With rSCAN, we obtain for fcc Ru a DOS near EF (about ±0.2 eV) of 1.014 states/eV per atom and an average band velocity magnitude at EF of 7.208 10⁵ m/s.
With HSE06@PBE, we obtain for cubic Si₃C₅ [P4̄3m] (-0.75% equibiaxial strain in (001)) a theoretical Eg of 2.2 eV.
With optB86b-vdW, we obtain for tetragonal InH₂F [P4/mmm] a theoretical Eg of 0.0 eV.
Calculations on tetragonal Ru₃Ga [I4/mmm] with r²SCAN yield a DOS near EF (about ±0.2 eV) of 1.104 states/eV per atom and an average band velocity magnitude at EF of 3.710 10⁵ m/s.